- hexagonal Cs4Ta7Se14 in P63/m, hexagonal: r2SCAN bulk modulus B 42 GPa
- Na3Al5Se8 in P422: HSE06 calculated lowest direct bandgap 2.86 eV, bandgap calculated with spin–orbit coupling (SOC) 2.81 eV
- triclinic Fe7Pd3 in P-1, triclinic, (0 0 1) face: RPBE RPBE-calculated oxygen adsorption energy ΔE_O* 0.60 eV
- tetragonal Rb2NaLi4SbTe2 in I4/mmm, tetragonal: HSE06+D3 calculated lowest direct bandgap 2.60 eV, bandgap calculated with spin–orbit coupling (SOC) 2.38 eV, mass density 4.02 g/cm³, decomposition energy ΔE_d (compound minus competing phases) 15 meV atom⁻¹
- YRhMoO6 in P-31c, (10-12) surface: r2SCAN E_ad of H2O on a metal(loid) cation -1.58 eV, E_ad of NH3 on a metal(loid) cation -1.71 eV, ΔΔE_ads(H2O − NH3) at a metal/metalloid ion site 0.13 eV
- PbBi2O4 in P2: optB86b-vdW E_f -1.25 eV/atom
- triclinic Ag20Ge10OS20 in P-1, triclinic, hydrogen interstitial (H_i): r2SCAN, against HSE06's band edges formation energy of interstitial H⁺ with the Fermi level at the valence band maximum 0.41 eV
- lithium niobate-type magnesium metagermanate: r2SCAN+rVV10 smallest energy separation to the next band among states near the valence band maximum 0.01 eV, hole effective mass in the lightest direction 2.06 m₀, largest principal effective mass of holes 3.02 m₀, energy separation between the VBM and the opposite-spin valence band edge 0.00 eV, splitting between the top two valence bands at the VBM 0.15 eV
- orthorhombic Cd4TeSe3 in Pmm2, orthorhombic, (1 0 0) face: r2SCAN+rVV10 surface energy per unit area 0.44 J/m^2
- tetragonal Mg5Pd2Pt4Hg in P4/mmm, tetragonal, (0 0 1) face: RPBE RPBE-calculated hydrogen adsorption energy ΔE_H* -0.12 eV
- orthorhombic Mg4TeSe3 in Pmn21, orthorhombic: the study of doping limits (r2SCAN+rVV10, against HSE06's band edges) E_pin(p-type) − E_VBM -0.11 eV, E_C − E_F at the n-type doping limit -0.51 eV, max(n-type doping limit below CBM, p-type doping limit above VBM) -0.11 eV
- LiCa4GaAs2Te3 in P2/m, (101) surface: r2SCAN+rVV10 ionization potential (IP) 4.63 eV
- scheelite-type calcium molybdate in I41/a, tetragonal: r2SCAN+rVV10 E_ST(h⁺) 0.40 eV, position of the hole polaron level relative to the valence band edge 1.42 eV
- cubic Zr2V2O in Fd-3m, cubic: PBEsol shear modulus G 70 GPa, E 186 GPa
- Sc2ZrTlP2S2 in R-3m, temperature: 800, phases: crystal: r2SCAN volume of the crystal at 800 K from ab initio molecular dynamics 21.70 Å3/atom
- hexagonal CsTi3GaBi4 in P6/mmm, hexagonal: r2SCAN+rVV10 E_f -0.33 eV/atom
- tetragonal Ti3NbTc4 in I4/mmm, tetragonal, (1 0 0) face: r2SCAN surface energy per unit area 2.76 J/m^2
- CrTi17O36 in Cm: r2SCAN+U E_f -3.22 eV/atom
- orthorhombic CrTiTaO6 in Cmm2, orthorhombic, (1 0 0) face, on: cation: r2SCAN+U E_ad of H2O on a metal(loid) cation -1.32 eV, E_ad of NH3 on a metal(loid) cation -1.73 eV, ΔΔE_ads(H2O − NH3) at a metal/metalloid ion site 0.41 eV
- hexagonal ScPb2 in P6222, hexagonal, (11-21) face: r2SCAN surface energy per unit area 0.61 J/m^2
- tetragonal Pd2AlO6 in P42/mnm, tetragonal: r2SCAN E_f -1.16 eV/atom
- Heusler Pd2TiSn in Fm-3m, cubic: r2SCAN V/N 16.6 Å3/atom
- TiTa2O3 in P4/mmm, (100) surface: r2SCAN surface energy per unit area 1.69 J/m^2
- KCa2PdSbO6 in C2/c: HSE06 calculated lowest direct bandgap 3.74 eV